Computed values

compound  symmetry  functional  result  observed
hcp Ni  -  TPSS  magnetic moment per atom 0.63 Bohr magnetons per atom  Ni (fcc, Fm-3m): saturation moment per atom 0.606 μB (0 K)
Mo4Al2CN  P-3m1  SevenNet-l3i5 (machine-learned potential)  bulk modulus 178 GPa  -